{"formula": "low-density a-InGaZnO4 (ρ = 5.24 g/cm³)", "case": "O atom (bonded to 2 Ga and 2 Zn at 1.89 to 2.10 Å), undefected host, quenched structure no. 2", "xc": "DFT (r2SCAN)", "remark": "such values missed their lab check; a learned potential made the glass", "NQCC C_Q for ¹⁷O [MHz]": -3.02, "quadrupole asymmetry parameter η": 0.79}